Simulation summary

Q: What does DFT-r2SCAN give for strontium rhodium arsenide (SrRh5As2) (space group Immm)?
A: The reflectivity at 450 nm is 54 %, the reflectivity at 550 nm is 57 %, the reflectivity at 633 nm is 58 % and the reflectivity at 650 nm is 59 %.

Task: estimate the DFT-r2SCAN result for yttrium platinum antimonide (Y2Pt9Sb) (space group P4/mmm).
Answer: mean Y Bader volume 12.1 Å³, mean Pt Bader volume 18.3 Å³ and mean Sb Bader volume 15.0 Å³